Calculated properties

| compound | case | method | remark | result |
|---|---|---|---|---|
| H interstitial in amorphous Sn-Zn-O (Sn:Zn = 1:2) | mean of the values at the individual sites | HSE06 (relaxed in HSE06) | a learned potential made the glass; not checked against measurements; in r2SCAN it would probably ionise first at some sites | lowest barrier for a single H hop between metal atoms, charge state -1 0.98 eV |
| an O vacancy holding one H in amorphous In-Sn oxide (In:Sn = 9:1) | mean over sites | HSE06 (relaxed in HSE06) | a learned potential made the glass; not checked against measurements; in r2SCAN it would probably ionise first at most sites | Ea,min of the single hop from H on metal to hydroxyl, q = +1 1.34 eV; lowest barrier for a single H hop between metal atoms, charge state +1 1.40 eV |
| substitutional fluorine impurity (F_O) in amorphous In-Ga-Zn-O of composition In:Ga:Zn = 1:1:4 | mean of the values at the individual sites | DD-PBE0 | a learned potential made the glass; not checked against measurements; a lower hop is often missed; one hop doesn't show how mobile it is | minimum F jump barrier, charge state +1 1.51 eV |
| molecular N2 trapped interstitially in an amorphous In/Ga/Zn oxide, In:Ga:Zn = 1:1:2 | mean over sites next to voids | HSE06 (relaxed in HSE06) | a learned potential made the glass; not checked against measurements; a lower hop is often missed; one hop doesn't show how mobile it is | smallest site-to-site hopping barrier of N2 (one hop, charge 0) 1.96 eV |
| H interstitial in amorphous In-W-O (In:W = 14:1) | mean of the values at the individual sites | r²SCAN | a learned potential made the glass; not checked against measurements | lowest single-hop barrier, charge +1, proton hopping to another O 0.59 eV |
| interstitial O in amorphous In-Ga-Zn oxide (In:Ga:Zn = 1:3:2) | mean over sites | DD-PBE0 | a learned potential made the glass; not checked against measurements; it may sooner change its charge at some sites; a lower hop is often missed | lowest single-hop barrier (charge -2, the spare oxide ion moves on) 0.96 eV |
| O vacancy in amorphous In2O3 (in cells of 150 atoms) | average of 10 O sites with 3 nearest-neighbor In | HSE06 | a learned potential made the glass; not checked against measurements | Em,min for one vacancy hop, q = +2 0.55 eV |
| one H atom captured in an O vacancy in a-GaSnZnO_x (Ga:Sn:Zn = 1:2:4) | mean of the values at the individual sites | HSE06 | a learned potential made the glass; not checked against measurements | Ea,min of the single hop from H on metal to hydroxyl, q = +1 1.41 eV; lowest barrier for a single H hop between metal atoms, charge state +1 1.55 eV |
| an interstitial O2 molecule in amorphous Ga-Zn oxide (Ga:Zn = 1:1) | mean over sites beside voids | HSE06 (relaxed in HSE06) | a learned potential made the glass; not checked against measurements; it may sooner change its charge at most sites; a lower hop is often missed; one hop doesn't show how mobile it is | smallest site-to-site hopping barrier of O2 (one hop, charge 0) 1.26 eV |
| interstitial Cl in amorphous InGaZnO4 of low density (4.75 g/cm³) | mean over sites | HISS | a learned potential made the glass; not checked against measurements; a lower hop is often missed; one hop doesn't show how mobile it is | minimum Cl jump barrier, charge state -1 0.87 eV |
| molecular O2 trapped interstitially in an amorphous In/Ga/Zn oxide, In:Ga:Zn = 1:3:6 | mean over sites next to voids | DD-PBE0 | a learned potential made the glass; not checked against measurements; only 4 of 8 sites gave a value; it may sooner change its charge at most sites; a lower hop is often missed; one hop doesn't show how mobile it is; the sites that gave a value needn't be typical | smallest site-to-site hopping barrier of O2 (one hop, charge 0) 1.95 eV |